## alpha-PbO2-type magnesium fluoride
GW (G₀W₀@r2SCAN) results
calculated smallest direct gap: 12.14 eV
measured: MgF2 (P42/mnm): band gap = 12.2 eV